| compound | space group | case | method | result |
|---|---|---|---|---|
| Mo2TcSi | #131 | - | DFT-r2SCAN | formation energy per atom -0.28 eV per atom |
| Sc2NiAs2 | #186 | nonmagnetic calculation | DFT-r2SCAN | mean atomic volume 17.5 Å3/atom |